[r2SCAN+rVV10] cyclooctasulfur oxide in Pca2₁, no. 29: average QTAIM atomic volume of S = 23.9 Å^3, average QTAIM atomic volume of O = 16.2 Å^3
[r2SCAN+rVV10] NaUNpS4 in Imma: average QTAIM atomic volume of Na = 10.7 Å^3, average QTAIM atomic volume of U = 20.1 Å^3, average QTAIM atomic volume of Np = 20.9 Å^3, average QTAIM atomic volume of S = 35.1 Å^3